Task: estimate the RPBE//rev-vdW-DF2 result for CHCHCC(C)O* → CCHCC(C)O* + H* on Ir(211).
Answer: E_TS − E_IS, with the adsorbed reactant as initial state 0.91 eV

Q: What does ωB97X-D3(BJ) give for the gas-phase protolysis MoO2I2 + N2H4 → MoO2(NH2NH)I + HI?
A: The entropy change at 298 K and 1 bar from the separated reactants to the singlet activated complex of step 1 of 2 is -184.1 J/(mol K) and the ZPE(TS) − ΣZPE(separated reactants) for step 1 of 2 on the singlet path is 2.9 kJ/mol.

Task: estimate the a collision-limit estimate on PBE0-D3(BJ) with Lindemann falloff result for the gas-phase reaction Ru(CH3)Cp(CO)2 → Ru(CH3)(CO)2 + Cp (remark: not checked against measurements).
Answer: log10 of the upper-bound first-order rate constant (s⁻¹) at 300 °C under 100 Pa of N2 -15.4

Q: What does r2SCAN give for an O atom (bonded to 1 In and 2 Ga; 3.83 Å from the defect) at an O vacancy holding one H (charge -1; as H on metal; the missing O was bonded to 2 In and 1 Ga; nearest metals Ga at 1.6 Å, In at 1.9 Å, In at 2.3 Å, In at 3.2 Å and Zn at 3.3 Å) in amorphous In-Ga-Zn oxide (In:Ga:Zn = 1:2:1) (remark: not checked against measurements; a learned potential made the glass; metals trap two of the electrons, and in HSE06 such forms are almost never as stable as charge +1; without the cell's charged background, about 0.2 eV higher per unit of positive charge; with the core hole its sign may differ)?
A: The O 1s binding energy shift in the initial-state approximation, relative to the O mean in the pristine film is 0.01 eV and the initial-state ΔBE(O 1s) vs. the same atom without the defect is 0.03 eV.